Simulation summary

Calculations on the Fe_Ga-V_N complex in GaN (charge +1, spin 5/2, about Cs symmetry, nucleus: Ga with 4 N at 1.94 to 1.96 Å, 3.19 Å from the atom with the most spin, mean of 2 alike) with PBEsol on HSE06 geometries (remark: the isotropic part lacks core polarization) yield an isotropic ⁶⁹Ga hyperfine coupling a of 11.4 MHz and an axial ⁶⁹Ga hyperfine coupling b (A∥ = a + 2b) of 1.55 MHz.